Calculated properties

tetragonal VSe2 (vanadium(IV) selenide) (space group P42/mnm) | PBEsol+DMFT | max. long-lived d moment (PM state) 0.547 Bohr magnetons | largest instantaneous d-shell magnetic moment 1.917 Bohr magnetons | mass enhancement m*/m 1.547
NiAs-type scandium monotelluride, under uniaxial strain of +1.5% in the [11-20] direction | DFT-LDA (remark: without LO-TO splitting) | highest phonon wavenumber at q = 0 (without LO–TO splitting) 235 cm^-1
cubic CaLiScIn (space group F-43m) | BEEF-vdW (remark: without LO-TO splitting) | highest phonon wavenumber at q = 0 (without LO–TO splitting) 199 cm^-1
Ti3Rh (space group Pm-3m) | DFT (PBEsol) | E_f -0.28 eV/atom
SrCdBiF (space group P4/nmm), -2% uniaxial strain along [110] | r2SCAN meta-GGA | strain energy Es 1.356 meV per atom | stress along the uniaxial loading direction (positive for tension) -0.889 GPa
hexagonal SnBeSe2 (space group P63mc) | HSE06 hybrid DFT | calculated smallest valence-to-conduction band gap at the same k-point 1.974 eV
SrPdAuSi2 (space group F222) | DFT (PBEsol) | calculated band gap Eg 0.00 eV
orthorhombic SrInAlTeSe3 (space group Aem2) | r2SCAN meta-GGA | atomic volume 30.8 A^3/atom